Computed values

| Compound | Space group | System | Functional | Remark | Result |
|---|---|---|---|---|---|
| cubic calcium fluoride | - | Na(Ca)–F(i) complex, charge 0, Cs symmetry, local vibrational mode: the 2nd highest of 3, mainly a stretch of Ca-F | PBEsol at r2SCAN's lattice | the structure may be metastable in r2SCAN; the structure changed as it relaxed; may lie within the host's longitudinal optical band | harmonic frequency calculated in the 72-atom host supercell with one k-point 450 1/cm |
| amorphous oxide of In and Ga in the atomic ratio 1:5 | - | O atom (bonded to 2 In and 1 Ga; 3.14 Å from the defect) at an O vacancy (charge 0; the missing O was bonded to 1 In and 2 Ga; nearest metals In at 1.8 Å, Ga at 1.8 Å, Ga at 3.0 Å, Ga at 3.1 Å and Ga at 3.5 Å) | r2SCAN meta-GGA | not checked against measurements; a learned potential made the glass; with the core hole its sign may differ | initial-state O 1s core-level shift (CLS) from the mean O binding energy in the defect-free film -0.30 eV; change in the atom's initial-state O 1s binding energy on introducing the defect -0.03 eV |
| hydroxylated m-ZrO2(-111) slab with 4.5 bridge-bonded OH per nm² of surface | - | C atom (bonded to H, 2 C and Hf; one of 8 alike) of intact adsorbed Hf(MeCp)2Me(OMe), at a coverage of 0.75/nm² | r2SCAN+rVV10 | - | C–H bond length 1.08 Å; internuclear distance of the carbon-carbon bond 1.41 Å; C–Hf bond length 2.55 Å; vertical distance above the highest heavy atom of the adsorbate-free surface 2.2 Å |
| wurtzite gallium nitride | P63mc | Ir(Ga) defect, charge -1, spin 3/2, about C3v symmetry, nucleus: Ga with 4 N at 1.93 to 1.95 Å, 6.38 Å from the atom with the most spin, mean of 6 alike | r2SCAN on HSE06 geometries | the isotropic part lacks core polarization; in a test radical the isotropic part was over 25% off the all-electron value | isotropic hyperfine parameter a(⁶⁹Ga) 3.51 MHz; ⁶⁹Ga anisotropic hyperfine parameter b (A∥ = a + 2b) 0.18 MHz |
| the reaction Nb(CH3)3Cl2* → Nb(CH3)3Cl* + Cl* on Si-terminated NbSi2(10-12) precovered with 3.3 N(CH3)2 per nm² | - | 1.53 nm² cell | harmonic transition-state theory on rev-vdW-DF2 | this method missed its lab check on clean surfaces' barriers; the surface itself rearranges; the search may have missed a lower arrangement of the layer; may be too fast, as any rise to the separated fragments isn't counted | decadic logarithm of the reactive sticking coefficient at 300 °C in the absence of blocking by the layer -3.0 |
| IrO2 | P42/mnm | dissolved Zn, rich limits set by the pure elements or spontaneous vacancies, ignoring other compounds | r2SCAN meta-GGA | this method missed its lab check; this route is in doubt | activation energy for Ir-vacancy-mediated diffusion at equilibrium under Ir-rich conditions, referenced to the most stable site 8.09 eV; activation energy for Ir-vacancy-mediated diffusion at equilibrium under O-rich conditions, referenced to the most stable site 5.23 eV |
| hydroxylated rutile SnO2(110), with 4.7 terminal OH and 4.7 bridging OH per nm² | - | reaction O-SnCl3* + H2O → O-SnCl2(OH)* + HCl (co-reactant's ligand exchange; following O-H* + SnCl4 → O-SnCl3* + HCl; the grafted Sn is bonded to one O and one OH of the surface), 1.29 nm² cell | transition-state theory on RPBE//r2SCAN+rVV10 | r2SCAN+rVV10 missed its lab check on barriers; sensitive to the slab's thickness | common logarithm of the barrier-crossing frequency per free site, in s⁻¹, from the gas at 1 Torr and 100 °C -7.9; common logarithm of the barrier-crossing frequency per free site, in s⁻¹, from the gas at 1 Torr and 200 °C -5.9; common logarithm of the barrier-crossing frequency per free site, in s⁻¹, from the gas at 1 Torr and 300 °C -4.6; common logarithm of the barrier-crossing frequency per free site, in s⁻¹, from the gas at 1 Torr and 400 °C -3.6 |
| the aqueous cleavage of the Ge-Ge bond of GeH2(GeH3)-GeH3 (a cluster model of germanium) by F⁻ | - | 4 further explicit waters, etchant at 1 mol/L, direct path with no adduct | LC-ωPBE-D3(BJ)/SMD//B3LYP-D4 | this method missed its lab check; the change with temperature is unreliable; ωB97M-V's barriers for Ge and SiGe are far above those from measured etch rates | log10 of the Eyring rate constant per bond (s⁻¹) at 80 °C and 1 M etchant -13.2 |
| α-cristobalite SiO2(101) surface with 4.9 single silanol groups per nm² | - | band of the umbrella of CH3 bonded to Si (3 modes per cell) at the reacting site before the step O-SiMe3* + SiH(NMe2)3 → O-SiH(NMe2)2* + SiMe3(NMe2) (earlier: SiMe3(NMe2) binds at O-H and loses NMe2 as HNMe2), 1.6 nm² supercell | rev-vdW-DF2 | not checked against measurements | per-cell infrared absorption intensity for light polarized normal to the surface 17 km/mol |
| polar orthorhombic (Pca21) HfO2 with Sr on 6.25% of the cation sites and W on 6.25% of the cation sites | - | stress-free, Hf28Sr2W2O64 SQS supercell, one configuration | DFT (PBEsol) | not checked against measurements | unit-cell dimension a 5.245 Å; b-axis lattice parameter 5.050 Å; c-axis lattice constant 5.074 Å |
| diniobium nitride | P-31m | solute Zn atoms, Δμ_i ≤ 0 and vacancy E_f ≥ 0 as the only bounds on the rich limits, no limits from other compounds | PBEsol on r2SCAN geometries | not checked against measurements | equilibrium activation energy for diffusion by the interstitial mechanism, relative to its most stable site (Nb-rich limit) 3.68 eV; equilibrium activation energy for diffusion by the interstitial mechanism, relative to its most stable site (N-rich limit) 5.29 eV |
| amorphous In-Ga-Zn oxide (In:Ga:Zn = 2:1:3) | - | Zn atom (bonded to 5 O; to 4 O without the defect; 2.65 Å from the defect) at interstitial H (charge -1; as a hydroxyl; nearest metals In at 2.3 Å, In at 2.5 Å, Zn at 2.5 Å, Zn at 2.6 Å and Zn at 2.7 Å) | r2SCAN meta-GGA | such values missed their lab check; a learned potential made the glass; metals trap two of the electrons, and in HSE06 such forms are almost never as stable as charge +1 | ⁶⁷Zn NMR quadrupolar coupling parameter C_Q 14.7 MHz; electric-field-gradient (EFG) asymmetry η 0.64 |
| wurtzite aluminum nitride | - | Hf(Al)–Ti(Al) complex, charge -1, spin 3/2, about C1 symmetry, nucleus: Al with 4 N at 1.82 to 1.91 Å, 3.18 Å from the atom with the most spin | DD-PBE0 on HSE06 geometries | the ground state is unsure; the isotropic part lacks core polarization | isotropic component of the aluminum-27 hyperfine interaction 12.4 MHz; axial part b of the aluminum-27 hyperfine interaction (A∥ = A_iso + 2b) 0.73 MHz |
| trigonal yttrium oxyfluoride | - | Se(O) defect | HSE06 hybrid DFT | a further charge may be stable | maximum stable charge state 6 e |
| Li/Ta co-substituted AlN in the layered hexagonal phase, kept flat, with cation-site fractions of 8.33% and 8.33%, respectively | - | stress-free, Al40Li4Ta4N48 SQS supercell, one configuration | DFT (PBEsol) | not checked against measurements | unit-cell dimension a 3.334 Å; c-axis lattice constant 4.214 Å |
| monoclinic gallium oxide | - | As(Ga) defect, on Ga bonded to 4 O at 1.84 Å on average, magnetization 0 μB per cell at charge +2 and 1 μB per cell at charge +1 | r2SCAN meta-GGA | one charge is never the lowest (negative U); from an extrapolated curve; such barriers missed their lab check, and real ones can be far lower | ΔE_b for electron capture, q = +2 (classical, from potential energy curves along the configuration coordinate) 0.21 eV; nonradiative electron capture barrier in the Marcus approximation, charge state +2 before capture 0.22 eV |
| amorphous Y2O3 | - | reaction Y-O + H2 → Y-H + H-O of one molecule with one Y-O bond, at one 2.32 Å bond picked for a low transition state, with the attacked Y bonded to 6 O, and the leaving O to 3 Y at angles of 96° and 131° to the bond | rev-vdW-DF2 on r2SCAN+rVV10 geometries | barely checked against measurements; a learned potential made the glass; other bonds change too; probably about 0.2 eV too low, to judge by coupled cluster on molecules; the search is unsure in glasses with a metal | transition-state energy relative to the gas-phase molecule and pristine glass 0.33 eV |
| Si(110) with a monolayer of H (one on each outermost Si atom) | - | etch step Cl2(g) → Cl (on a further Si) + Cl (on the site's own Si and its neighbour Si), with the surface's Si-Si and Si-Si parted (the first reaction of Cl2 near the Si-Si back bond of (*Si)(*SiH)2SiCl), 1.25 nm² supercell | r2SCAN+rVV10 | - | scissile Cl–Cl bond length in the transition-state geometry 2.29 Å |
| adsorbate-free Al (111) facet | - | Cl atom (in Cl4Ta; bonded to Ta; one of 2 alike) of the adsorbed product of the step TaCl5 → TaCl4* + Cl*, at a coverage of 0.91/nm² | r2SCAN on r2SCAN+rVV10 geometries | the product may have lower forms | net Bader charge of the chlorine atom in the ground state -0.59 e; atoms-in-molecules (AIM) charge on Cl with the core vacancy present and its charge counted -0.01 e; ΔN_Bader of the adsorbate (core-hole state minus ground state, overestimates charge transfer) 0.83 |
| hafnium nitride | Fm-3m | vacancy-mediated indium diffusion, replacing hafnium, with a hafnium-site vacancy as its partner | optB86b-vdW on r2SCAN geometries | not checked against measurements; activation energies built on it missed their lab check | activation energy for migration in three dimensions 4.59 eV; energy of the highest solute–vacancy exchange transition state above the lowest-energy solute–vacancy pair 1.66 eV |
| P on Si's site with added H near the interface of Si2N2O on Si(001) | - | 3.5 Å into the Si from interface 1 | r2SCAN meta-GGA | one site in one model; this method missed its lab check | r(Si-H) at charge +2 1.493 Å; ω_e of the Si-H stretch, charge state +2 2118 1/cm; anharmonic Si–H stretch-mode frequency at charge state +2 2027 1/cm; harmonic Si–²H stretching frequency, charge state +2 1524 1/cm; anharmonic Si-D stretch wavenumber at charge state +2 1477 1/cm |
| an N vacancy with added H near the interface of h-BN on monolayer WSe2 | - | 1.9 Å into the h-BN from interface 1 | HSE06+D3(BJ) | one site in one model; a metastable level; includes a wider rearrangement of the stack; its depth differs with its charge; this method missed its lab check | (+2/+1) charge transition level above the VBM of monolayer WSe2 0.07 eV |
| bare monoclinic HfO2(-111) | - | W atom (bonded to 6 C) of intact adsorbed W(CO)6, coverage 0.76 per nm² | HSE06 ΔSCF on r2SCAN+rVV10 geometries | its lab check passed, but had no case like this; its calibration, in a metal, may not carry over; less sure for a transition metal in a compound | binding energy E_b of the tungsten 4f7/2 level with respect to the vacuum level of the surface without adsorbates (calibrated to one measured line) 36.39 eV |
| rutile germanium dioxide | - | Cr(Ge) defect, charge 0, spin 1, about D2h symmetry, nucleus: O with 2 Ge at 1.89 Å and 1 Cr at 1.90 Å, 1.9 Å from the atom with the most spin, mean of 2 alike | r2SCAN on HSE06 geometries | - | oxygen-17 quadrupole coupling constant (QCC) 5.58 MHz; Voronoi atomic spin population ρ -0.030 electrons |
| β-silicon nitride | - | Hf(Si)–O(N) complex, charge q = +1, host site N (CN 3, d(N–Si) = 1.73 Å) | r2SCAN meta-GGA | such values missed their lab check | initial-state Si 2p BE shift vs. pristine bulk (one atom, 2.3 Å from defect center) 1.30 eV; initial-state Si 2p BE shift vs. pristine bulk (one atom, 2.4 Å from defect center) 1.08 eV; initial-state N 1s BE shift vs. pristine bulk (one atom, 2.4 Å from defect center) 0.26 eV; initial-state N 1s BE shift vs. pristine bulk (one atom, 2.5 Å from defect center) 1.44 eV; N 1s core-electron binding energy shift ΔCEBE referenced to defect-free bulk (initial-state model, mean of 2 atoms at a distance of 2.6 Å from the defect centre) -0.01 eV; N 1s core-electron binding energy shift ΔCEBE referenced to defect-free bulk (initial-state model, mean of 2 atoms at a distance of 2.9 Å from the defect centre) 0.80 eV |
| in-plane F diffusion at the Rh(111)/TiN(111) coincidence interface (N-terminated TiN) | - | 16:13 surface unit cells, twist angle 13.9°, in-plane strain in TiN of -0.4% and -0.4% | r2SCAN meta-GGA | this method missed its lab check; an idealized interface; metastable, as the host can rebuild around the defect; some host atoms leave their sites in the lowest form | F interstitial migration barrier along [-101] 1.00 eV; F interstitial migration barrier along [1-21] 1.00 eV |
| polar orthorhombic (Pca21) Hf0.5Zr0.5O2 with Y on 6.25% of the cation sites and P on 6.25% of the cation sites | - | 0 GPa, Hf14Zr14Y2P2O64 quasirandom supercell, single configuration, single domain, 1-axis on the long axis, 3-axis on the polarization vector as defined from cubic fluorite | r2SCAN meta-GGA | not checked against measurements | 31 component of the piezoelectric strain tensor d -4.6 pm/V; 32 component of the piezoelectric strain tensor d -4.4 pm/V; 15 component of the piezoelectric strain tensor d -1.5 pm/V; 24 component of the piezoelectric strain tensor d 9.2 pm/V |
| Si22C22O33H66 model of organosilicate glass (SiCOH) with a methyl-to-silicon ratio of 1 | - | reaction Si-CH3 + CH3OH → Si-OCH3 + CH4 of one molecule with one Si-CH3 bond, single typical site: bond length 1.84 Å, Si under attack with 3 O and 1 C neighbors, departing C with 3 H and 1 Si neighbors and angles to the bond of 110°, 111° and 113° | transition-state theory on r2SCAN+rVV10 | not checked against measurements; the glass is a bond-switching model; no tunnelling or back reaction | log₁₀ A (pre-exponential factor A in s⁻¹, with zero-point correction, 25 °C) 13.6; lg k at 400 °C (rate constant k in s⁻¹, reactant molecule already beside the bond) -3.5; log₁₀ k_eff (effective rate per bond in s⁻¹, equilibrium with 1 bar gas, 400 °C) -10.1; log₁₀ A (pre-exponential factor A in s⁻¹, with zero-point correction, 400 °C) 12.5; lg k at 900 °C (rate constant k in s⁻¹, reactant molecule already beside the bond) 3.0; log₁₀ k_eff (effective rate per bond in s⁻¹, equilibrium with 1 bar gas, 900 °C) -4.0 |
| amorphous phase of In-Ga-Zn-O with 5:1:3 cation stoichiometry | - | In atom (with a share of the trapped electrons; neighbours O at 2.08, 2.12, 2.17 and 2.59 Å; nearest metal In at 3.03 Å; 1.7 Å from the defect) at an O vacancy (charge 0; the missing O was bonded to 2 In, 1 Ga and 1 Zn; nearest metals In at 1.7 Å, In at 1.9 Å, Zn at 2.6 Å, Ga at 3.2 Å and Ga at 3.3 Å) | LAK on r2SCAN geometries | such values missed their lab check, which had only other elements; a learned potential made the glass | quadrupole coupling constant C_Q of ¹¹⁵In 159 MHz; electric-field-gradient (EFG) asymmetry η 0.27 |
| rock-salt MgO supercell with 8 of its 16 Mg atoms replaced by Cd | - | one SQS realization, zero-stress geometry, s.g. P1 | r2SCAN+rVV10 | not checked against measurements | proportion of the valence band edge derived from oxygen states 0.72; proportion of the valence band edge derived from cadmium states 0.28; fraction of Cd character at the bottom of the conduction band 0.47; fraction of O character at the bottom of the conduction band 0.43; fraction of Mg character at the bottom of the conduction band 0.10 |
| copper dialuminide | I4/mcm | W_Al-O_i pair, θ phase, supercell of 96 sites, pair separation 3.90 Å, no common host neighbour, O coordinated by 4 Al | r2SCAN meta-GGA | not checked against measurements; the interaction reaches far, so further shells and periodic images may matter | binding energy (positive for attraction) -0.110 eV |
| amorphous In-Ga-Zn oxide (In:Ga:Zn = 1:3:6) | - | O atom (bonded to 2 Ga and 2 Zn; 3.66 Å from the defect) at an O vacancy (charge 0; the missing O was bonded to 1 Ga and 3 Zn; nearest metals Zn at 1.5 Å, Ga at 2.2 Å, Zn at 2.4 Å, Zn at 2.6 Å and Ga at 3.1 Å) | r2SCAN meta-GGA | not checked against measurements; a learned potential made the glass; it may ionize in a larger cell; with the core hole its sign may differ | initial-state O 1s core-level shift (CLS) from the mean O binding energy in the defect-free film 0.42 eV; change in the atom's initial-state O 1s binding energy on introducing the defect -0.07 eV |